{"formula": "hafnium titanium vanadium nitride Hf2Ti2VN5", "sg": "R-3m, rhombohedral", "case": "neutral Hf-on-vanadium antisite, 40 atoms/cell", "xc": "HSE", "density of states within about 0.4 eV of the Fermi level [states/eV per atom]": 0.310}
{"formula": "SnPtS3Se", "sg": "C2/m, monoclinic", "case": "neutral Pt-on-Sn antisite (next to 4 S and 2 Se), 48 atoms/cell", "xc": "DSH", "calculated widest gap near the Fermi level [eV]": 1.850, "calculated gap between filled and empty levels [eV]": 1.850}
{"formula": "RbNaHgF6", "sg": "P312", "case": "(11-20) surface, 8.8 Å film", "xc": "PBEsol+D3(BJ)", "remark": "doubtful: it includes the strain energy of another functional's geometry", "surface energy [J/m²]": 0.55}
{"formula": "inverse Heusler Mn2CoAl", "sg": "F-43m", "case": "Hf substituting for Al, 1 in 8", "xc": "BLYP", "remark": "doubtful: the moment doesn't fit the electron count, so bands are partly filled on this k-mesh", "net spin moment of the cell [μB]": 16.86, "largest spin moment on one atom [μB]": 2.450}
{"formula": "calcium tin bromide CaSn2Br6", "sg": "C2/m, monoclinic", "case": "2D slab, 3-layer-thick film", "xc": "rVV10", "ionization potential [eV]": 6.54}
{"formula": "3R-MoS2", "sg": "R3m", "case": "V substituting for Mo, 1 in 12", "xc": "r2SCAN+D3(BJ)", "substitution energy [eV]": -0.06}
{"formula": "In7P2Sb5", "sg": "P1", "case": "Ge substituting for Sb (site 5 of 5), 1 in 10", "xc": "GGA-PBEsol", "substitution energy [eV]": 0.60}
{"formula": "kawazulite (Bi2Te2Se)", "case": "I incorporated on the Se sublattice, 1 of 7 replaced", "xc": "rVV10", "remark": "doubtful", "substitution energy [eV]": 0.03}
{"formula": "In8P7As", "sg": "Pmmm, orthorhombic", "case": "neutral interstitial P, 32 atoms/cell", "xc": "r²SCAN", "density of states within about 0.4 eV of the Fermi level [states/eV per atom]": 0.267}
{"formula": "Pt5HgAl2", "sg": "Cmmm", "xc": "r²SCAN", "density of states within about 0.4 eV of the Fermi level [states/eV per atom]": 0.197}
{"formula": "YRhSb", "sg": "F-43m", "case": "Lu substituting for Y, 1 in 8", "xc": "vdW-DF2", "density of states within about 0.4 eV of the Fermi level [states/eV per atom]": 0.937}
{"formula": "chalcopyrite CuBSe2", "sg": "I-42d", "case": "In substituting for Cu, 1 in 10", "xc": "AM05", "remark": "doubtful: it includes the strain energy of another functional's geometry", "substitution energy [eV]": 2.53}